According to PBEsol, cubic Ba3AsCl3 [No. 221] has a hole mass (harmonic mean over directions) of 0.305 m_e, a shear modulus (Hill average) of 17.07 GPa, a Young's modulus (Hill average) of 43.17 GPa, an elastic constant C11 of 74.36 GPa and an elastic constant C12 of 8.64 GPa.
At the WC level, tetragonal AuLa2LiO2Se2 [No. 115] shows a hole mass (harmonic mean over directions) of 0.463 m_e.
At the PBEsol level, monoclinic Al4In3SbAs6 [No. 8] shows a hole mass (harmonic mean over directions) of 0.294 m_e, a shear modulus (Hill average) of 31.72 GPa, a Young's modulus (Hill average) of 81.19 GPa, a highest zone-centre vibration of the computed cell of 351.1 cm⁻¹, a Poisson's ratio (Hill average) of 0.280 and a Vickers hardness (empirical estimate) of 4.789 GPa.
At the OFR2 level, rhombohedral Ge2Sb2S2Te3 [No. 160] shows a hole mass (harmonic mean over directions) of 0.348 m_e.